{"compound": "Ce1 Li4 S8 Y3", "space_group": "R-3m", "method": "r²SCAN", "cerium site moment [μ_B]": 0.98}
{"compound": "Pt12 Rh3 V1", "space_group": "P4/mmm", "method": "r²SCAN", "vanadium site moment [μ_B]": -1.50}
{"compound": "Fe1 Mg14 Y1", "space_group": "Amm2", "method": "r²SCAN", "yttrium site moment [μ_B]": -0.14, "iron site moment [μ_B]": 3.04}
{"compound": "Cs2 Pd2 Se4 U1", "space_group": "C2/m", "method": "r2SCAN+rVV10", "palladium site moment [μ_B]": -0.09, "uranium site moment [μ_B]": 1.79}
{"compound": "Ba2UCmO6", "space_group": "Fm-3m", "method": "r2SCAN+U", "uranium site moment [μ_B]": 0.94, "Cm magnetic moment [μ_B]": 6.27}
{"compound": "Cr1 Ni14 Rh1", "space_group": "Amm2", "method": "r²SCAN", "chromium site moment [μ_B]": 2.52, "rhodium site moment [μ_B]": 0.34}
{"compound": "Ca1 F6 Ru1", "space_group": "R-3", "method": "r²SCAN", "ruthenium site moment [μ_B]": 1.19}
{"compound": "Co2 Fe1 Mn1", "space_group": "Imm2", "method": "r²SCAN", "manganese site moment [μ_B]": 3.36, "iron site moment [μ_B]": 3.01}
{"compound": "Ba2 Ge1 N1", "space_group": "Pnma", "method": "r2SCAN+rVV10", "nitrogen site moment [μ_B]": 0.07}
{"compound": "LiSrNp2O8", "space_group": "C2/m", "method": "r²SCAN", "neptunium site moment [μ_B]": 0.46}
{"compound": "CsRbEu2Bi2", "space_group": "P4mm", "method": "r2SCAN+rVV10", "europium site moment [μ_B]": 6.94}
{"compound": "Co1 Mn1 Ru1 Ta1", "space_group": "F-43m", "method": "r²SCAN", "tantalum site moment [μ_B]": -0.16, "manganese site moment [μ_B]": 3.71, "cobalt site moment [μ_B]": 1.34, "ruthenium site moment [μ_B]": 0.36}
{"compound": "Ag1 Ni4 S8", "space_group": "F-43m", "method": "r²SCAN", "nickel site moment [μ_B]": 0.17}
{"compound": "Ac2 K3 Pu1 S6", "space_group": "C2/m", "method": "r2SCAN+rVV10", "plutonium site moment [μ_B]": 4.76}
{"compound": "Rb2BaUSe4", "space_group": "P2/m", "method": "r2SCAN+rVV10", "uranium site moment [μ_B]": 2.02}
{"compound": "Cl6 K1 Pu1 Rb1", "space_group": "P-31c", "method": "r2SCAN+rVV10", "plutonium site moment [μ_B]": 3.85}
{"compound": "Cu1 In1 Te3 U1", "space_group": "Cmcm", "method": "r2SCAN+rVV10", "copper site moment [μ_B]": -0.05, "uranium site moment [μ_B]": 2.21}
{"compound": "Ag1 F6 Ni3 O2", "space_group": "P-3m1", "method": "r2SCAN+U", "silver site moment [μ_B]": -0.33, "nickel site moment [μ_B]": 1.26, "oxygen site moment [μ_B]": -0.33}
{"compound": "Co1 Ir1 Ru1", "space_group": "Imm2", "method": "r²SCAN", "cobalt site moment [μ_B]": 1.65, "ruthenium site moment [μ_B]": -0.15}
{"compound": "Ba1 Cu1 N4 Pu2", "space_group": "Cmcm", "method": "r²SCAN", "copper site moment [μ_B]": -0.17, "plutonium site moment [μ_B]": 3.43}
{"compound": "C13H13CuKN2O3S", "space_group": "P-1", "method": "r2SCAN+rVV10", "copper site moment [μ_B]": 0.63}
{"compound": "As1 Co2 P1 Sr1", "space_group": "I4mm", "method": "r²SCAN", "cobalt site moment [μ_B]": 0.62}
{"compound": "Ce1 K4 Pu3 S8", "space_group": "R-3m", "method": "r2SCAN+rVV10", "cerium site moment [μ_B]": 0.99, "plutonium site moment [μ_B]": 4.75}
{"compound": "N1 Pd2 Ti4", "space_group": "Fd-3m", "method": "r²SCAN", "palladium site moment [μ_B]": 0.05, "nitrogen site moment [μ_B]": -0.04}